First-principles data

Within HSE06 hybrid DFT, a vacancy–Si defect pair (V$_{O}$–Si$_{Al}$) in θ-Al$_{2}$O$_{3}$ (in its lowest form at each charge) (remark: not checked against measurements) is found to have a minimum principal component of the elastic dipole tensor, charge state +1, Fermi level at the valence band maximum (positive for expansion) of -10.2 eV, a P$_{2}$ (principal elastic dipole components ordered P$_{1}$ ≤ P$_{2}$ ≤ P$_{3}$, positive = expansive), q = +1, E$_{F}$ = E$_{VBM}$ of -6.1 eV and a largest eigenvalue of the defect force-dipole tensor at charge +1, with the Fermi level at the valence band edge (positive when the defect expands the lattice) of 1.7 eV.
Within r2SCAN meta-GGA, a vacancy–F defect pair (V$_{O}$–F$_{O}$) in monoclinic HfO$_{2}$ in P2$_{1}$/c (in its lowest form at each charge) (remark: not checked against measurements) is found to have a minimum principal component of the elastic dipole tensor, charge state +1, Fermi level at the valence band maximum (positive for expansion) of -4.9 eV, a P$_{2}$ (principal elastic dipole components ordered P$_{1}$ ≤ P$_{2}$ ≤ P$_{3}$, positive = expansive), q = +1, E$_{F}$ = E$_{VBM}$ of -0.7 eV and a largest eigenvalue of the defect force-dipole tensor at charge +1, with the Fermi level at the valence band edge (positive when the defect expands the lattice) of 1.6 eV.